Simulation summary

Task: estimate the r2SCAN shifted to the HSE06 gap result for orthorhombic EuH2K3O10Si3 (Pnma).
Answer: n(0) 1.53, high-frequency dielectric constant 2.35, 589 nm refractive index 1.54, birefringence in the long-wavelength limit 0.032, optical birefringence at 589 nm 0.036 and Abbe no. 68

Task: estimate the r2SCAN+rVV10 shifted to the HSE06 gap result for Cd2CP2O6Cl2·5H2O (P-1).
Answer: n(0) 1.64, high-frequency dielectric constant 2.70, 589 nm refractive index 1.66, birefringence in the long-wavelength limit 0.072, optical birefringence at 589 nm 0.077 and Abbe no. 58